Computed values

We ran GGA-PBEsol on a sheet of BiSb3Se2Te2S2 and found that its enthalpy of mixing from the two-dimensional end members BiSb3Se2Te4 and BiSb3Se2S4 of the same structure type is -0.321 meV/atom.